DFT results

HSE06 run on Zn2MgSr5 in Fmmm, neutral missing Mg atom, calculated in a cell of 32 atoms finished: DOS near EF (about ±0.4 eV) = 0.933 states/eV per atom
HSE12s run on Sn2TeS6 in P-31m, isolated sheet, number of layers: 2 finished: computed minimum direct band gap = 2.236 eV
TASK run on Ga2ZnS2Te2 in P1 finished: harmonic mean of the directional hole effective masses = 0.406 m0
TASK run on PdNb (110) in P4/mmm, 5.9 Å thick finished: work function = 3.9 eV
LDA run on AlNiSc2 (110) in P4/mmm, 4.5 Å thick finished: work function = 3.6 eV
rev-vdW-DF2 run on Sb2Ga2STe3Se2 in Cm finished: E_form = -0.2 eV/atom
MACE-MPA-0+D3(BJ) (machine-learned potential) run on W3Se5S in Cm finished: mean atomic volume = 20 A^3/atom
PBEsol+D3 run on Ga8NAs7 in R3, neutral Ga vacancy (site 3 of 4), 32-atom cell, from the pure elements finished: ΔEf = 1.7 eV
rVV10 run on gamma-InSe in R3m, W substituting for In (site 2 of 2), 1 in 14 finished: a = 4.124 Å, c lattice constant = 24.91 Å, ⟨d⟩ from the doped site to its 4 NNs = 2.535 Å, per-atom volume change ΔV/V0 = -0.613 %
LAK run on Mn4NbZr in P-3m1 finished: spin polarization near the Fermi level = -15.15 %, maximum atom-resolved spin moment = 3.482 Bohr magnetons
PBEsol run on TiSiGe in Fdd2 finished: E_form = -0.6 eV/atom
HSEsol run on InSbSSe2 in P3m1, isolated sheet, number of layers: 1 finished: CBM effective mass = 0.16 m0
PBEsol run on InTi4N in P2_1/m, Pb-on-In substitution, 1/4 substitution finished: ΔE_sub = 0.5 eV
PBEsol run on Al2GaN2P in P3m1, neutral missing N atom (next to 1 Al and 3 Ga), 24-atom host supercell, chemical potentials taken from the elemental phases finished: ΔEf = 2.6 eV
HSE06 run on ZnK3F6 in I4/m, Ba-on-K substitution (8-fold site), 1/9 substitution finished: DOS near EF (about ±0.4 eV) = 0.409 states/eV per atom
HSE06 run on Ti2Zr3Hf3N8 in Cm, neutral antisite Zr on the Ti sublattice (site 2 of 2), calculated in a cell of 48 atoms finished: DOS near EF (about ±0.4 eV) = 0.295 states/eV per atom